Calculated properties

CuRb5Sb2 (space group R-3m) was studied in PBEsol, where its C13 equals 3.92 GPa, its C33 equals 39.96 GPa, its C44 equals 2.17 GPa and its ν (Hill average) equals 0.345.
CoNi2Pd (space group P4/mmm) was studied in HISS (remark: doubtful: it relaxed to a cell whose proportions differ from the given one's by over 8%), where its C13 equals 76.11 GPa, its C33 equals 194.9 GPa, its C44 equals 41.58 GPa, its largest atomic spin magnetic moment equals 2.598 μB, its ν (Hill average) equals 0.340 and its polycrystalline longitudinal sound velocity equals 4.622 km/s.
CuInMgTi (space group P4mm) was studied in PBEsol, where its C13 equals 63.55 GPa, its C33 equals 113.5 GPa, its C44 equals 54.29 GPa, its intraband plasma frequency ω_p (isotropic average) equals 3.441 eV, its unscreened plasma energy in the basal plane equals 3.558 eV and its c-axis unscreened plasma energy equals 3.195 eV.
SrZrO2S (space group P4mm) was studied in PBEsol, where its C13 equals 74.27 GPa, its C33 equals 88.90 GPa, its C44 equals 30.21 GPa, its ν (Hill average) equals 0.312, its polycrystalline longitudinal sound velocity equals 5.736 km/s and its isotropic aggregate V_S equals 2.997 km/s.